Calculated properties

butane adsorbed on bare Cu(111), coverage 1.14 per nm², intact; r2SCAN+rVV10; shortest nonbonded distance from adsorbate H to surface Cu: 2.37 Å; largest change in C-H bond length on adsorption: 0.010 Å